DFT-PBEsol predicts that Br2 Cl1 Ge1 I1 Rb2 in Immm has a harmonic average of the effective mass of holes over crystal directions of 0.108 m_e and a maximum zone-centre vibrational frequency of the computational cell of 133.1 cm⁻¹.
LAK gives Bi1 O8 Sb1 Sc2 in Cmmm a harmonic average of the effective mass of holes over crystal directions of 1.729 m_e.
r2SCAN+D3(BJ) gives Hf2 Pt1 S2 Se4 in Cm (remark: doubtful) a harmonic average of the effective mass of holes over crystal directions of 0.420 m_e.
r2SCAN+D3(BJ) predicts that a sheet of ZrSe2 in R-3m (2 layers) has a harmonic average of the effective mass of holes over crystal directions of 0.203 m_e.
DFT (r2SCAN) predicts that Ca1 Se1 Sr5 Te5 in Cm has a harmonic average of the effective mass of holes over crystal directions of 0.392 m_e and an enthalpy of mixing ΔH_mix from the C2/m end members Sr6SeTe5 and Ca6SeTe5 of 6.765 meV per atom.
LAK gives Ba4 Mg3 Si4 Sr1 in Pm (remark: doubtful) a harmonic average of the effective mass of holes over crystal directions of 0.809 m_e.
LAK predicts that Y3LaO6 in R-3 has a harmonic average of the effective mass of holes over crystal directions of 1.977 m_e.
DFT (r2SCAN) gives O1 S2 Sr1 in Aea2 (remark: doubtful) a harmonic average of the effective mass of holes over crystal directions of 1.037 m_e.
BEEF-vdW predicts that Cd4 Hg1 Te5 in I-4m2 has a harmonic average of the effective mass of holes over crystal directions of 0.097 m_e.
rev-vdW-DF2 predicts that Ca3 Se1 Te2 in P-3m1 has a harmonic average of the effective mass of holes over crystal directions of 0.319 m_e.
r2SCAN+D3(BJ) gives Pt1 S2 Se4 Sn2 in Cm (remark: doubtful) a harmonic average of the effective mass of holes over crystal directions of 0.582 m_e.
r2SCAN+D3(BJ) gives Cd1 P1 S1 Se2 in C2/m (remark: doubtful) a harmonic average of the effective mass of holes over crystal directions of 0.695 m_e.